DFT results

Compound; Space group; System; Method; Remark; Result
3C-CSi; F-43m; V(C)-mediated N(C) diffusion, path: the lowest for long-range travel, charge +2; HSE06 hybrid DFT; "a rival form or path lies close; the pair may not be bound; not checked against measurements"; "lowest principal value of the saddle's elastic dipole less the ground state's orientation average (positive if it expands the crystal) -12.4 eV; middle principal value of the saddle's elastic dipole less the ground state's orientation average (positive if it expands the crystal) -5.1 eV; highest principal value of the saddle's elastic dipole less the ground state's orientation average (positive if it expands the crystal) 25.9 eV"
two-step thermal ALD of molybdenum on Mo(110) (bis(methylbenzene)molybdenum, then CH3OH); -; doses: 10 Pa for 2 s then 100 Pa for 10 s, with 5 s purges; a mean-field microkinetic model on optB88-vdW//rev-vdW-DF2 (worse than guessing on published processes); "this model missed its lab check; the model has no sink for the precursor's carbon, so any that stays limits growth; saturation is unsure, as dense layers rebuild the surface; no growth of Mo, with solid C favoured; that may be false, as this functional puts deposition too far uphill"; "net Mo growth per cycle (100 °C) 0.00 atoms/nm²; net Mo growth per cycle (200 °C) 0.00 atoms/nm²; net Mo growth per cycle (300 °C) 0.00 atoms/nm²; net Mo growth per cycle (400 °C) 0.00 atoms/nm²"
nitrogen incorporated in place of oxygen in an amorphous In-Ga-O network (In-to-Ga ratio of 1 to 1); -; n-type limit (E_F at the CBM), chemical potentials set by ½N2 and ½O2, original first shell of the O site: Ga at 1.83 Å, In at 2.09 and 2.10 Å; DD-PBE0; "a learned potential made the glass; not checked against measurements, and a related check on crystals missed; one site in one model; includes a lasting rearrangement of the glass"; formation energy (charge +1) 7.04 eV
the product complex of the gas-phase ligand exchange CrO2Cl2 + Zn(C2H5)2 → CrO2(C2H5)Cl + Zn(C2H5)Cl; -; singlet; ωB97X-D3(BJ); -; "Cr-Cl distance (bond that the reaction breaks) 3.82 Å; Cr-Cl Mayer bond order (bond that the reaction breaks) 0.03; Zn-C distance (bond that the reaction breaks) 4.14 Å; Zn-C Mayer bond order (bond that the reaction breaks) 0.00; Cr-C distance (bond that the reaction forms) 1.97 Å; Cr-C Mayer bond order (bond that the reaction forms) 1.02"
yttrium-doped tetragonal ZrO2 (space group P42/nmc) with Y on 6.25% of its cation sites and compensating vacancies on 1.56% of its O sites; -; in-plane lattice fixed to the polar phase's (001) plane at +1% biaxial strain, most stable orientation of this phase, one Zr30Y2O63 special quasirandom structure; HSE06 on r²SCAN+rVV10 geometries; not checked against measurements; "highest filled level relative to the polar Pca21 film's (aligned at the anions) -0.10 eV; lowest empty level relative to the polar Pca21 film's (aligned at the anions) 0.59 eV"
process e⁻ + Sb(NH2)3 → Sb(NH2)2⁻ + NH2 (DEA, gas phase); -; -; PBE0-D3(BJ)//ωB97X-D3(BJ); not checked against measurements; thermochemical threshold energy at 0 K 1.98 eV
A-type La2O3; -; V(La)-mediated Zr(La) diffusion, path: the lowest for long-range travel within one plane, charge -2; HSE06 hybrid DFT; "a rival form or path lies close; not checked against measurements"; "migration volume (positive if pressure raises the barrier) 8.8 Å³; slope of the migration barrier with tensile biaxial strain in the (001) plane -41 meV/%; slope of the migration barrier with tensile strain under uniaxial stress along [100] (minimum over orientations) -40 meV/%; slope of the migration barrier with tensile strain under uniaxial stress along [100] (maximum over orientations) 10 meV/%"
monoclinic HfO2; -; V(O)-F(O) associate, charge -2, spin 1/2, on the O site with 4 Hf at a mean 2.20 Å and the O site with 3 Hf at a mean 2.08 Å, about C1 symmetry, nucleus: O with 4 Hf at 2.10 to 2.26 Å, 2.2 Å from the atom with the most spin; r²SCAN on HSE06 geometries; in a test radical the isotropic part was over 25% off the all-electron value; "isotropic ¹⁷O hyperfine coupling a -6.25 MHz; axial ¹⁷O hyperfine coupling b (A∥ = a + 2b) -2.48 MHz"
otherwise H-terminated Si(001)-2×1; -; "band of the rock of GeH3 bonded to Ge (mixed with the rock of GeH3 bonded to Si; 2 modes per cell) at the reacting site after the step Ge2H6(g) → GeH3* + GeH3* (at neighbouring atoms of two dimers in one row (bare Si and bare Ge)), cell area 2.4 nm²"; r²SCAN+rVV10; the product may have lower forms; "harmonic wavenumber of the band's lowest mode 451 cm-1; harmonic wavenumber of the band's highest mode 466 cm-1"
a free-standing (100) film of 6 cation layers cut from non-polar orthorhombic (Pbcn) Hf0.5Zr0.5O2; -; indexed on a 4.9 × 5.7 × 5.2 Å cell, Hf and Zr in alternate planes, in-plane lattice relaxed, with areas as cut, bare; one-shot HSE06 on r²SCAN+rVV10 orbitals and geometries; "not checked against measurements; the k-mesh can miss a band edge"; "ionisation energy (mean of both faces) 8.53 eV; electron affinity (mean of both faces) 2.65 eV; theoretical band gap (counting any surface states) 5.88 eV"
rutile TiO2 with 2 Ti replaced by La and 1 by W in a supercell of 8 formula units; -; most stable ordering identified (P1), optimized at zero stress, undistorted rutile axes labeled so that a ≤ b; DFT-LDA; "not checked against measurements; the rutile cell is partly reconstructed; undoped rutile TiO2 comes out much too soft; includes local shifts around the defects"; "mean polar displacement of Ti along a 0.048 Å; mean polar displacement of Ti along b 0.068 Å; mean polar displacement of Ti along c 0.225 Å; ionic polarization from formal charges 30.3 μC/cm²"
bare (0001) face of ruthenium; -; "reaction [C2H3O2]* + Ti(NMe2)4 → NMe2* + [C2H3O2]Ti(NMe2)3* (Ti(NMe2)4 = tetrakis(dimethylamido)titanium) at a full inhibitor layer of acetic acid (bound by AcOH → C2H3O2* + ½ H2; 7.6 per nm²), less one molecule per cell,, in-plane cell area 1.57 nm², pressure of the gas 10 Pa"; transition-state theory on optB88-vdW//r²SCAN+rVV10; "not checked against measurements; with estimated vibrations"; log10 of the rate constant of the reaction from the adsorbed state in s⁻¹ (250 °C) -14.4
breakdown of CH3CO already adsorbed on iridium (111) into CH3* and CO*; -; -; rev-vdW-DF2; -; "C-C distance in the transition state (breaking bond) 1.91 Å; magnitude of the transition state's imaginary frequency (rigid slab) 663 cm-1; net Bader charge on the adsorbate in the transition state -0.17 e; zero-point correction to the forward barrier -0.12 eV"
beta-N4Si3; -; Au(i), charge -1, atom: Au with 5 Si at 2.61 to 3.09 Å and 9 N at 2.65 to 2.92 Å, part of the defect; r²SCAN ΔSCF; "such values missed their lab check, which had only other elements; the frozen core may make Au's shifts too large"; "core-level Au 4f binding-energy shift (relative to Au on Si's site at charge -3) 0.77 eV; initial-state part of the Au 4f shift (relative to Au on Si's site at charge -3) 0.73 eV; final-state (screening) part of the Au 4f shift (relative to Au on Si's site at charge -3) 0.04 eV"
amorphous multicomponent oxide with In, Ga and Zn cations in a mole ratio of 3:1:2; -; O atom (neighbours Zn at 2.01 Å (which has 4 O), In at 2.14 Å (5 O), In at 2.21 Å (6 O), In at 2.23 Å (5 O)), no defects, quench #4; r2SCAN meta-GGA; "not checked against measurements; a learned potential made the glass"; initial-state O 1s binding-energy shift (relative to its element's mean in the defect-free film) 0.48 eV
oxygen interstitial (O_i) in a-In-Ga-Zn-O with In:Ga:Zn = 3:2:1; -; at a site where it rests at charge 0 as a peroxide ion, with O bonded to Ga at 1.91 Å, In at 2.16 Å, and O bonded to Zn at 1.98 Å, Ga at 2.01 Å; DD-PBE0; "a learned potential made the glass; not checked against measurements, and a related check on crystals missed; one site in one model"; "transition level below conduction band (0/-2) 1.24 eV; transition level above valence band (0/-2) 2.09 eV"